When the band of the Si-H stretch of SiH3 bonded to O (the lower in wavenumber of 2 such; one mode per cell) at the reacting site before the step O-H* + O-SiH3* → (O)2SiH2* + H2 (earlier: SiH3(NiPr2) binds at O-H and loses NiPr2 as HNiPr2) on amorphous SiO2 with 4.1 OH/nm² (cell area 1.5 nm²) is calculated with r2SCAN+rVV10 (remark: not checked against measurements; one small patch, and a learned potential made the glass), the surface-normal component of the infrared intensity per cell is 13 km/mol.